DFT results

gaseous MoCl5(SH), name: pentachloro(sulfanyl)molybdenum by ωB97M-V//ωB97X-D3(BJ) (remark: not checked against measurements) -> vertical ionization potential 10.22 eV, adiabatic ionization energy (AIE) including structural rearrangement of the cation 7.54 eV